Computed values

We ran optB88-vdW//rev-vdW-DF2 on the reaction Ti(N(CH3)2)3(Cp)* → Ti(N(CH3)2)3* + (Cp)* on Si/Ti-terminated C54-TiSi2(131) (axes a < b < c) (remark: this method puts whole depositions too far uphill; an adsorbate's ring lies on the surface, and has nearly left its metal) and found that its reaction energy for separately adsorbed reactants and products is -2.69 eV.
We ran HSE06 on r2SCAN geometries on a Zn atom (bonded to 3 O and 1 H; to 4 O without the defect; 2.12 Å from the defect) at an O vacancy holding one H (charge +1; as H on metal; the missing O was bonded to 1 Ga and 2 Zn; nearest metals Ga at 1.7 Å, Zn at 1.9 Å, Zn at 2.1 Å, Ga at 3.2 Å and Zn at 3.2 Å) in amorphous Ga-Zn oxide (Ga:Zn = 1:5) (remark: such values missed their lab check; a learned potential made the glass) and found that its C_Q(⁶⁷Zn) is 43.8 MHz.
We ran r2SCAN+rVV10 on a gain peak (mostly the symmetric C-H stretch of CH3 bonded to C) in the infrared difference spectrum (after less before, reacting groups only, field normal to the surface, 20 cm-1 line width) of the step Si-H* + Ru(EtCp)(dmpd) → Si-Ru(EtCp)* + Hdmpd (dmpd = 2,4-dimethylpentadienyl) on H-passivated Si(100)-2×1 surface made up of H–Si–Si–H dimers (in-plane cell area of 1.2 nm²) (remark: the product may have lower forms) and found that its harmonic wavenumber is 3015 1/cm.
We ran rev-vdW-DF2//r2SCAN+rVV10 on the removal of one surface atom as AuCl3(g) on Au(100) slab, initially bare, with Cl surface coverage of 17.8 atoms per square nanometre (surface area of 1.34 nm² per cell) (remark: not checked against measurements; a lower structure may exist; a rebuilt layer, which a real surface needn't reach; an upper bound) and found that its E_removal (easiest site found, any ligands from the surface) is 2.22 eV.
When a Ga atom (neighbours O at 1.83, 1.84, 1.85 and 1.92 Å; nearest metal Ga at 2.82 Å; 7.32 Å from the defect) at an O vacancy holding one H (charge 0; as H on metal; the missing O was bonded to 3 Ga; nearest metals Ga at 1.8 Å, Ga at 2.3 Å, Ga at 2.8 Å, Ga at 3.1 Å and Ga at 3.6 Å) in amorphous Ga2O3 is calculated with r²SCAN (remark: not checked against measurements; a learned potential made the glass; this method's Ga and In couplings were 30 to 70% too small in two measured radicals; the isotropic part lacks core polarization; this form is never the stable one in HSE06), the isotropic ⁶⁹Ga hyperfine interaction A_iso is 70.3 MHz, the ⁶⁹Ga hyperfine tensor eigenvalue closest to zero is 68.9 MHz, the intermediate-magnitude principal value of the ⁶⁹Ga hyperfine tensor is 69.1 MHz and the principal ⁶⁹Ga HFCC (largest in magnitude) is 73.1 MHz.
We ran ωB97M-V/SMD//B3LYP-D4 on the aqueous cleavage of the Si-N bond of SiF3-N(CH3)SiH3 (a cluster model of SiCN) by HF (3 further explicit waters, etchant at 1 mol/L, associative path) (remark: this method missed its lab check; the change with temperature is unreliable; ωB97M-V's Si-N barriers are far below those from measured etch rates) and found that its effective activation Gibbs energy at 80 °C (maximum rise above the lowest preceding minimum, reactants included) is 49.1 kJ mol⁻¹ and its log10(k_Eyring/s⁻¹) per bond at 80 °C with 1 mol/L etchant is 5.6.
When an α-In2Se3-type monolayer of Al2SSe2 (S-Al-Se-Al-Se from the bottom) (the polar form is the one with its fourfold metal below, uniform polarization reversal at fixed lattice, starting with the fourfold metal below and sixfold above, s is the path length over all atoms) is calculated with r2SCAN+rVV10 (remark: not checked against measurements), the E − E_start at s = 0.35 Å is 12.4 meV per 5-atom cell, the E − E_start at s = 0.69 Å is 41.4 meV per 5-atom cell, the E − E_start at s = 1.05 Å is 75.4 meV per 5-atom cell, the E − E_start at s = 1.4 Å is 101.9 meV per 5-atom cell, the E − E_start at s = 1.75 Å is 113.1 meV per 5-atom cell and the E − E_start at s = 2.12 Å is 113.8 meV per 5-atom cell.
We ran transition-state theory with Eckart tunneling on r2SCAN-D4//ωB97X-D3(BJ) on the gas-phase ligand exchange Ir(acac)(cod) + Al(CH3)3 → Ir(CH3)(cod) + Al(acac)(CH3)2 (acac: acetylacetonate, cod: 1,5-cyclooctadiene) (remark: not checked against measurements; a lower saddle may exist; overstated, as the saddle lies below the reactants; the pair may be trapped as a complex) and found that its log10 k at 100 °C (high-pressure limit, k in cm³ molecule⁻¹ s⁻¹) is -10.1, its log10 k at 200 °C (high-pressure limit, k in cm³ molecule⁻¹ s⁻¹) is -11.2, its log10 k at 300 °C (high-pressure limit, k in cm³ molecule⁻¹ s⁻¹) is -12.0 and its log10 k at 400 °C (high-pressure limit, k in cm³ molecule⁻¹ s⁻¹) is -12.5.
We ran DD-PBE0 on r2SCAN geometries on an extra Mo atom in amorphous ZnSnO3 (charge +5, mean over cells) (remark: not checked against measurements; a learned potential made the glass; charge or spin leaves the guest in some cells; an electronic state is unsure; a saddle is unconfirmed; a lower path may be missing) and found that its migration barrier over 10 Å from the lowest-energy site is 8.02 eV.
When an O atom (bonded to 3 In; 3.06 Å from the defect) at interstitial H (charge +1; as a hydroxyl; nearest metals Ga at 2.3 Å, In at 2.7 Å, In at 2.7 Å, In at 2.9 Å and In at 2.9 Å) in amorphous In-Ga-Zn oxide (In:Ga:Zn = 3:1:2) is calculated with r²SCAN (remark: not checked against measurements; a learned potential made the glass; includes a lasting rearrangement of the glass; without the cell's charged background, about 0.2 eV higher per unit of positive charge; with the core hole its sign may differ), the initial-state O 1s core-level binding energy shift relative to the O average in the defect-free film is 0.29 eV and the initial-state oxygen 1s core-electron binding energy minus that of the same atom without the defect is 0.39 eV.
We ran r2SCAN+rVV10 on rev-vdW-DF2 geometries on an ordered monolayer of the alkene C14H28 (C-H* + R-CH=CH2 → C-CH2CH2R*, R = dodecyl) on H-terminated diamond(111), with one H on each top C atom (5.21 × 10¹⁴ molecules/cm², 2 per cell) (remark: not checked against measurements) and found that its ΔE_rxn per molecule (vs uncoated surface + gas, negative if favourable) is -1.38 eV.
We ran r²SCAN on an In atom (bonded to 6 O at 2.16 to 2.39 Å) in In-Zn-O in the amorphous phase (In:Zn at. ratio 5:1) (pristine, quenched model 4) (remark: such values missed their lab check, which had only other elements; a learned potential made the glass) and found that its ¹¹⁵In NMR quadrupolar coupling parameter C_Q is 147 MHz and its quadrupole asymmetry parameter η is 0.76.
When an unsaturated bond on a Ga atom bonded to three N atoms, close to the interface of SiO2 on the polar faces of GaN (0.7 Å into the GaN from interface 1, the Ga face, (0001), of GaN against SiO2, total charge 0, reaction: among the atoms of Ga• + H2S, a step that breaks Ga-O, Ga-O and S-H and forms Ga-H and Ga-S) is calculated with r²SCAN (remark: one path at one site in one model; not checked against measurements), the energy difference between final and initial states, E_f − Ei is -1.14 eV.
We ran optB88-vdW on rev-vdW-DF2 geometries on an ordered monolayer of the phosphonic acid C8H19O3P (R-PO(OH)2 → RPO3H* + H*, R = octyl, H* on a surface anion) on pristine (110) surface of rutile GeO2 (2.8 × 10¹⁴ molecules/cm², 1 per cell) (remark: not checked against measurements; sensitive to the slab's thickness) and found that its ΔE_rxn per molecule (vs uncoated surface + gas, negative if favourable) is -3.90 eV.
When a Ga atom (bonded to 4 O; 3.78 Å from the defect) at an O vacancy (charge 0; the missing O was bonded to 2 In and 1 Ga; nearest metals In at 1.4 Å, In at 2.3 Å, Ga at 2.4 Å, In at 3.1 Å and Zn at 3.2 Å) in amorphous InGaZnO4 (cooled at 3 K/ps) is calculated with r²SCAN (remark: such values missed their lab check; a learned potential made the glass), the ⁷¹Ga QCC (C_Q) is 19.1 MHz and the quadrupole asymmetry parameter η is 0.75.
We ran r2SCAN ΔSCF on r2SCAN+rVV10 geometries on a C atom (bonded to 3 H and C; one of 4 alike) of intact adsorbed Hf(NEtMe)4 on bare cubic TaN(100), distorted (coverage 0.65 per nm²) (remark: its lab check passed, but had no case like this; the thin slab distorts; the surface is metastable, as it has a lower form; the slab is probably too thin, so it may be 0.4 eV off; the hole is probably overscreened in this small cell; a charge-transfer final state, so the main line may lie higher) and found that its C 1s binding energy (referenced to the Fermi level, calibrated to one measured line) is 286.55 eV.
We ran HSE on the Al(Si)–Vac(O) center in HfO4Si (I41/amd) (charge-state-specific ground-state geometry) (remark: the pair may not be bound; not checked against measurements) and found that its lowest diagonal component of the elastic dipole tensor in its principal axes, for charge state -1 and a Fermi level at the valence band edge (positive if it swells the crystal) is -2.1 eV, its middle principal elastic dipole moment at charge -1, Fermi level at VBM (sign convention: positive expands the crystal) is 1.5 eV and its P_max(q = -1, EF = E_VBM), largest eigenvalue of the elastic dipole tensor (positive = expansion) is 5.9 eV.
We ran HSE on Cr(Sn) in rutile O2Sn (P42/mnm) (charge 0, spin 1, about D2h symmetry, nucleus: O with 3 Sn at 2.05 to 2.07 Å, 3.8 Å from the atom with the most spin, mean of 4 alike) and found that its spin-up minus spin-down p occupation in the atom's PAW sphere is 0.003 electrons.
When the band of the wag of CH2 bonded to C and Zn (mixed with the rock of CH3 bonded to C; one mode per cell) at the reacting site after the step O-SiMe3* + ZnEt2 → O-ZnEt* + SiMe3Et (earlier: SiMe3(NMe2) binds at O-H and loses NMe2 as HNMe2) on low-cristobalite SiO2(101) (single-silanol coverage: 4.9 nm⁻²) (in-plane cell area of 1.6 nm²) is calculated with GGA-PBEsol (remark: such values missed their lab check in r2SCAN+rVV10; the product may have lower forms), the harmonic wavenumber is 1167 1/cm.
When Sr on Hf's site next to W on Hf's site in monoclinic HfO2 (P21/c) (charge +1, spin 1/2, about C1 symmetry, nucleus: W with 7 O at 1.80 to 2.24 Å, part of the defect, 3.87 Å from the atom with the most spin) is calculated with PBEsol on HSE06 geometries (remark: transition-metal guests' couplings missed their lab check; this charge is never the stable one; the isotropic part lacks core polarization), the axial hyperfine parameter b for ¹⁸³W (with A∥ = a + 2b) is 0.04 MHz.
We ran HSE06 on r2SCAN+rVV10 geometries on Ca/Ti co-substituted wurtzite Al0.67Sc0.33N with cation-site fractions of 4.17% Ca and 4.17% Ti (σ = 0, Al28Sc16Ti2Ca2N48 SQS (one configuration), homogeneous P reversal, wurtzite → h-BN-like → inverted wurtzite) and found that its theoretical energy gap (at the transition state) is 2.5 eV.
We ran harmonic transition-state theory on r2SCAN+rVV10//rev-vdW-DF2 on the reaction Ti(CH3)Cl3* → Ti(CH2)Cl3* + H* on Al-terminated Al3Ti(110) precovered with 7.1 CH3 per nm² (1.4 nm² cell) (remark: the same calculation in rev-vdW-DF2 missed its lab check on clean surfaces' barriers; an adsorbed state may be short-lived; the layer has a lower arrangement that the search missed; the layer rearranges into a higher form than its reference, and a lower one may exist; the search may have missed a lower arrangement of the layer; the layer is metastable; a lower path may have been missed; may be too fast, as any rise to the separated fragments isn't counted) and found that its log10 of the forward rate constant in s⁻¹ at 200 °C is -7.3, its log10 of the forward rate constant in s⁻¹ at 300 °C is -4.0 and its log10 of the forward rate constant in s⁻¹ at 400 °C is -1.6.
We ran optB86b-vdW on an antiparallel-stacked CdCl2 bilayer in the AbC AcB configuration (stacking order: bottom → top, anions: uppercase) (remark: not checked against measurements) and found that its vertical distance between the nearest atomic planes of adjacent layers is 2.957 Å, its electrostatic potential offset between vacuum plateaus (top minus bottom) is -6.7 mV, its rigid-layer shear (C) mode frequency is 16.6 1/cm, its interlayer breathing mode of rigid layers is 32.0 1/cm and its ΔV (electrostatic potential averaged over atomic sites, top layer − bottom layer) is -6.8 mV.
When a Zn atom (bonded to 4 O; 3.08 Å from the defect) at an O vacancy holding one H (charge -1; as H on metal; the missing O was bonded to 1 In and 3 Zn; nearest metals Zn at 1.3 Å, In at 2.0 Å, Zn at 2.1 Å, Zn at 2.3 Å and Zn at 3.1 Å) in In-Zn-O in the amorphous phase (In:Zn at. ratio 1:3) is calculated with LAK on r2SCAN geometries (remark: such values missed their lab check; a learned potential made the glass; it may ionize in a larger cell; metals trap two of the electrons, and in HSE06 such forms are almost never as stable as charge +1), the C_Q(⁶⁷Zn) is 15.0 MHz.